Formula & Space group & Method & Energy relative to the composition-weighted average of Cu2CdSiSe2Te2 and Cu2CdGeSe2Te2 in their C2 forms [meV/atom] \\
\hline
Cd2Cu4SiGeSe4Te4 & P1 & GGA-PBEsol & 0.861 \\